Calculated properties

HISS gives O_i point defect near the interface of a-HfO₂ on a-In₃GaZn₂O₈ (1.8 Å into the amorphous In3GaZn2O8 from interface 1, bonded to 1 Hf + 1 In + 1 O at charge +2, bonded to 2 Hf + 1 Zn at charge -2) (remark: one site in one model; the glass itself may hold the carrier; its depth differs with its charge; the same calculation in HSE06 missed its lab check) a +1/0 CTL referenced to the VBM of amorphous In₃GaZn₂O₈ of 0.57 eV.
HISS gives H-decorated In vacancy near the interface of amorphous Al₂O₃ on amorphous In₃GaZn₂O₈ (distance from interface 1 into the amorphous In₃GaZn₂O₈: 2.3 Å) (remark: one site in one model; a metastable level in HSE06; the defect moves or rebonds away from this site; includes a wider rearrangement of the stack; the same calculation in HSE06 missed its lab check) a -1/-2 CTL referenced to the VBM of amorphous In₃GaZn₂O₈ of 1.28 eV.